harmonic transition-state theory on optB88-vdW//rev-vdW-DF2 predicts that the reaction CH3NH* → CH3* + NH* on Ni/Si-terminated NiSi(010) (axes b < a < c) (remark: the same calculation in rev-vdW-DF2 missed its lab check on barriers) has a log10 of the forward rate constant in s⁻¹ (200 °C) of -5.5, a log10 of the forward rate constant in s⁻¹ (300 °C) of -2.2, a log10 of the forward rate constant in s⁻¹ (400 °C) of 0.1 and a log10 of the backward rate constant in s⁻¹ (300 °C, per site at unit coverages) of -10.7.
harmonic transition-state theory on rev-vdW-DF2 gives the reaction Ni(CH2CHCH2)2* + H* → Ni(CH2CHCH2)* + CH3CHCH2* on Ni(111) (remark: this method missed its lab check on barriers; the saddle is only one stage's, and another may be higher; DFT didn't follow the whole path) a log10 of the forward rate constant in s⁻¹ (200 °C, per site at unit coverages) of 1.6, a log10 of the forward rate constant in s⁻¹ (300 °C, per site at unit coverages) of 3.6, a log10 of the forward rate constant in s⁻¹ (400 °C, per site at unit coverages) of 5.1 and a log10 of the backward rate constant in s⁻¹ (300 °C, per site at unit coverages) of 4.2.